First-principles data

Within MACE-MPA-0 (machine-learned potential), orthorhombic NbCuCoAg in Pmmm is found to have a frequency of the lowest Γ-point optical mode (negative values denote imaginary frequencies) of -57.47 cm⁻¹. Within PET-OMAD-S (machine-learned potential), rhombohedral Nb4VC5 in R-3m is found to have a frequency of the lowest Γ-point optical mode (negative values denote imaginary frequencies) of 103.9 cm⁻¹. hcp Zn (+0.75% biaxial strain in the (11-20) plane) was studied in vdW-DF, where its frequency of the lowest Γ-point optical mode (negative values denote imaginary frequencies) equals 98.24 cm⁻¹. Within PET-OMat-S (machine-learned potential), Ru2CoPdSi8 in P2/m is found to have a frequency of the lowest Γ-point optical mode (negative values denote imaginary frequencies) of 19.17 cm⁻¹. Within PBE, trigonal Al2NP in P3m1 is found to have a frequency of the lowest Γ-point optical mode (negative values denote imaginary frequencies) of 150.0 cm⁻¹. CaCu2GeSe4 in I-4 was studied in MACE-MPA-0 (machine-learned potential), where its frequency of the lowest Γ-point optical mode (negative values denote imaginary frequencies) equals 45.78 cm⁻¹. Within PET-OMat-S (machine-learned potential), monoclinic ordered MgS0.8Se0.2 in Cm is found to have a frequency of the lowest Γ-point optical mode (negative values denote imaginary frequencies) of 70.39 cm⁻¹. omega-phase Ti (at 4 GPa) was studied in PBE, where its frequency of the lowest Γ-point optical mode (negative values denote imaginary frequencies) equals 139.2 cm⁻¹. Within optB88-vdW, hcp Co in P63/mmc is found to have a frequency of the lowest Γ-point optical mode (negative values denote imaginary frequencies) of 151.2 cm⁻¹. Within optB88-vdW, a two-dimensional structure of PbSe (+4.8% biaxial strain in its plane) is found to have a frequency of the lowest Γ-point optical mode (negative values denote imaginary frequencies) of -57.85 cm⁻¹. Within MACE-MPA-0 (machine-learned potential), α-GeTe in R3m (+3% biaxial strain in the (0001) plane, other dimensions held) is found to have a frequency of the lowest Γ-point optical mode (negative values denote imaginary frequencies) of 101.1 cm⁻¹. tetragonal ordered Sn0.0625Ge0.0625Si0.875 in P-42m was studied in PBE, where its frequency of the lowest Γ-point optical mode (negative values denote imaginary frequencies) equals 85.67 cm⁻¹.